With HSE06-D3(BJ)//r2SCAN+rVV10, we obtain for the etch step (*GeH)(*Si)2Si(OH) + HF(g) + H2O(g) → (*GeH)(*Si)2SiF + H2O(g) + H2O(g) (HF replacing OH, with H2O as the proton's relay) on Si₀.₅Ge₀.₅(100) surface with OH on the Si atom and H on the Ge atom of every dimer, on alternating sides of the dimer row (reacting Si initially bonded to O (1.66 Å), Si (2.35 Å), Si (2.36 Å) and Ge (2.47 Å), breaking the 1.66 Å bond, cell area 1.22 nm²) (remark: r2SCAN+rVV10 missed its lab check on barriers; one random arrangement of the alloy; the saddle covers only part of the step) an activation barrier (from the adsorbed state) of 0.78 eV, a transition-state energy (relative to the separated reactants) of -0.49 eV, a reverse barrier (from the adsorbed products) of 0.65 eV and an overall barrier (largest rise from any state to a later one, desorption included) of 0.93 eV.
Calculations on the ligand transfer F* + Al(CH3)2(OCH3) → OCH3* + AlF(CH3)2, which hands OCH3 to a top Li atom (originally bonded to 5 F) on LiF(100) slab (surface area of 1.18 nm² per cell) with ωB97M-V//r2SCAN+rVV10 (remark: r2SCAN+rVV10 missed its lab check on barriers; a lower path may exist) yield an activation barrier (from the adsorbed state) of 1.39 eV, a transition-state energy (relative to the separated reactants) of -0.10 eV, a reverse barrier (from the adsorbed products) of 0.83 eV and an overall barrier (largest rise from any state to a later one, desorption included) of 1.90 eV.
With rev-vdW-DF2//r2SCAN+rVV10, we obtain for the reaction O-H* + SiH3(NiPr2) → O-SiH3* + HNiPr2 (first ligand exchange) on hydroxylated w-ZnO(101̄0) (3.0 terminal OH, 3.0 bridging OH and 3.0 H₂O per nm²) (A = 1.34 nm² per surface cell) (remark: r2SCAN+rVV10 missed its lab check on barriers; a higher saddle may lie on the way; a lower path may exist; the saddle covers only a later part of the step; the saddle may be that of another motion) an activation barrier (largest rise from a minimum to a saddle) of 0.27 eV and a transition-state energy (relative to the separated reactants) of -0.32 eV.
With HSE06-D3(BJ)//r2SCAN+rVV10 with a ωB97M-V cluster correction, we obtain for the etch step (*Si)2(*SiH)Si• + CHF3(g) → (*Si)2(*SiH)SiF + CHF2(g) (the dangling bond taking F from CHF3) on Si(100)-(2×1), with one H on each dimer atom (1.18 nm² cell) (remark: r2SCAN+rVV10 missed its lab check on barriers; semilocal DFT tends to lower or remove radicals' barriers) an activation barrier (from the adsorbed state) of 1.52 eV, a transition-state energy (relative to the separated reactants) of 1.37 eV, a reverse barrier (from the adsorbed products) of 1.85 eV and an overall barrier (largest rise from any state to a later one, desorption included) of 1.52 eV.
Calculations on the reaction Se (adatom) + Si (top layer) → Se (top layer) + Si (adatom) (an adatom's exchange into the top layer) on clean (2×1)-reconstructed Si₀.₇₅Ge₀.₂₅(001) under −1.0% epitaxial strain, matched to Si (A = 2.36 nm² per surface cell) with RPBE//r2SCAN+rVV10 (remark: not checked against measurements; a bare dimer is flat rather than buckled in some state; one random arrangement of the alloy) yield an activation barrier (largest rise from a minimum to a saddle) of 1.66 eV and a reverse barrier (largest rise from a minimum to a saddle) of 1.32 eV.
With rev-vdW-DF2 on r2SCAN+rVV10 geometries, we obtain for the reaction Si-Si + HCl → Si-Cl + H-Si of one molecule with one Si-Si bond in hydrogenated amorphous silicon, with 10% H (modelled as H12Si108) (at one 2.29 Å bond picked for a low transition state, with the attacked Si bonded to 4 Si, and the leaving Si to 4 Si at angles of 62°, 111° and 138° to the bond) (remark: barely checked against measurements; a learned potential made the glass; probably about 0.2 eV too low, to judge by coupled cluster on molecules; the attacked bond doesn't fully break) an activation barrier (from the molecule's lowest state beside the bond) of 0.07 eV.
With ωB97M-V//r2SCAN+rVV10, we obtain for the reaction O-Co(MeCp)* + H2O → O-Co(OH)* + MeCpH (co-reactant's ligand exchange; following O-H* + Co(MeCp)2 → O-Co(MeCp)* + MeCpH; the grafted Co is bonded to one O and one OH of the surface) on OH-terminated α-cristobalite SiO₂(101), 4.9 single SiOH/nm² (A = 1.63 nm² per surface cell) (remark: r2SCAN+rVV10 missed its lab check on barriers; a higher saddle may lie on the way; a spin crossing wasn't calculated; the reference surface relaxed to a lower form) an activation barrier (from the adsorbed state) of 1.08 eV, a transition-state energy (relative to the separated reactants) of 0.58 eV, a reverse barrier (from the adsorbed products) of 0.98 eV and an overall barrier (largest rise from any state to a later one, desorption included) of 1.21 eV.
With rev-vdW-DF2//r2SCAN+rVV10, we obtain for the etch step *Mg + *OH + HCl(g) + H2O(g) → *Mg-Cl + H2O(g) + H2O(g) (HCl turning OH into H2O, with H2O as the proton's relay) on hydroxylated MgO(111), with 13.1 bridging OH per nm² (0.91 nm² cell) (remark: not checked against measurements; a higher saddle may lie on the way; a lower path may exist; the saddle covers only a later part of the step; the saddle may be that of another motion) an activation barrier (from an intermediate) of 0.82 eV, a transition-state energy (relative to the separated reactants) of -0.89 eV and an overall barrier (largest rise from any state to a later one, desorption included) of 1.37 eV.